DFT results

| Crystal | Case | Theory | Remark | Result |
|---|---|---|---|---|
| clean ruthenium (0001) surface | reaction HfCl4 → HfCl4* (between the inhibitors) at a full inhibitor layer of (dimethylamino)dimethyl(octyl)silane (bound by SiMe2(nOct)(NMe2) → SiC12H28N* + ½ H2; 1.9 per nm²), less one molecule per cell,, surface cell area 1.57 nm², p = 10 Pa | transition-state theory on optB88-vdW//r²SCAN+rVV10 | not checked against measurements; from a constrained structure, not a true saddle; the inhibitors move aside, over an unknown barrier; the reference layer relaxed to a lower form; the top may be a constrained point on the way into the layer; with estimated vibrations | common logarithm of the net per-site reaction rate in s⁻¹ at 150 °C, competition from other reactions ignored 4.2; common logarithm of the net per-site reaction rate in s⁻¹ at 250 °C, competition from other reactions ignored 4.1; common logarithm of the net per-site reaction rate in s⁻¹ at 350 °C, competition from other reactions ignored 4.0 |
| OH-terminated amorphous HfO2 (6.7 groups/nm²) bearing Ru(dmbd)(CO)2* formed from Ru(dmbd)(CO)3 by CO elimination | reaction Ru(dmbd)(CO)2* + H2 → Ru(dmbd)(CO)2(H2) (which leaves the surface), surface cell area 1.19 nm², p = 10 Pa | transition-state theory on ωB97M-V//r²SCAN+rVV10 | not checked against measurements; one patch of a glass that a learned potential made; the precursor's own reaction is doubtful | Arrhenius activation energy of the reaction from the adsorbed state at 250 °C 0.72 eV; log k (base 10, k in s⁻¹) for the surface reaction from the adsorbed state at 250 °C 5.9; log10(k_rev/s⁻¹) at 250 °C 8.0; −kB d ln k_des/d(1/T) of the gaseous product at 250 °C 0.75 eV; log10 of the desorption rate constant of the gaseous product in s⁻¹ at 250 °C 10.6; lg of the reactive collision probability at the surface at 250 °C -7.4 |
| clean copper (111) surface | reaction HfCl4 → HfCl3* + Cl* at a full inhibitor layer of imidazole (bound by imidazole → C3H3N2* + ½ H2; 6.1 per nm²), less one molecule per cell,, surface cell area 1.48 nm², p = 10 Pa | transition-state theory on optB88-vdW//r²SCAN+rVV10 | not checked against measurements; with estimated vibrations | log k (base 10, k in s⁻¹) for the surface reaction from the adsorbed state at 250 °C -1.8 |
| clean (100) surface of TiN | H2 adsorbed on a full inhibitor layer of trichloro(propyl)silane (bound by Si(nPr)Cl3 → SiC3H7Cl2* + Cl*; 1.7 per nm²), 1.78 nm² supercell | optB88-vdW//r²SCAN+rVV10 | r2SCAN+rVV10 missed its lab check on layers' densities and losses | adsorption energy for molecular (undissociated) adsorption, negative if favourable -0.28 eV |
| methylated amorphous SiO2 (a model of SiOCH), with 2.8 Si-CH3 and 1.4 OH per nm², carrying the product of Mo(CO)6 → Mo(CO)5* + CO | reaction Mo(CO)5* + H2 → Mo(CO)4(H2)* + CO, surface cell area 1.45 nm², p = 10 Pa | transition-state theory on rev-vdW-DF2//r²SCAN+rVV10 | not checked against measurements; one patch of a glass that a learned potential made; the ligand could probably leave far faster unaided; the slab may have a lower form | common logarithm of the net per-site reaction rate in s⁻¹ at 150 °C, competition from other reactions ignored -9.3; common logarithm of the net per-site reaction rate in s⁻¹ at 250 °C, competition from other reactions ignored -6.2; common logarithm of the net per-site reaction rate in s⁻¹ at 350 °C, competition from other reactions ignored -4.2; common logarithm of the net per-site reaction rate in s⁻¹ at 450 °C, competition from other reactions ignored -2.7 |
| bare W(110) | reaction SiH3(NiPr2) → SiH2(NiPr2)* + H* (SiH3(NiPr2) = (diisopropylamino)silane) at a full inhibitor layer of butanethiol (bound by BuSH → C4H9S* + ½ H2; 6.1 per nm²), less one molecule per cell,, 1.48 nm² cell | rev-vdW-DF2//r²SCAN+rVV10 | not checked against measurements; the reference layer relaxed to a lower form; the top may be a constrained point on the way into the layer | transition-state energy relative to the separated reactants 0.81 eV |